[DFT (PBEsol)] WTiC2, (11-20) slab, parent-cubic {110} orientation, thickness of about 8 Å, with replacement of the outermost titanium by hafnium: work function = 4.10 eV